Simulation summary

compound & case & functional & remark & work function of the uncoated surface [eV] \\
\hline
clean Rh(111) & ordered monolayer of the phosphonic acid C8H19O3P (R-PO(OH)2 → RPO3H* + ½ H2, R = octyl), coverage 4.6 molecules nm⁻², 2 per surface cell & optB88-vdW on rev-vdW-DF2 geometries & not checked against measurements; noisy by about 0.05 eV & 5.47 \\